Crystal; Space group; Method; Remark; DOS within ~0.2 eV of EF [states/eV per atom]; DOS spin polarization near EF [%]; Maximum local spin moment [Bohr magnetons]
TlFeH6; R-3, rhombohedral; DFT-PBEsol; not the ground state; 0.474; -76.75; 1.595